Simulation summary

zirconium monosilicide (space group F-43m)
functional: LAK
remark: doubtful: it includes the strain energy of another functional's geometry
E − E(Cmcm): 1234 meV per atom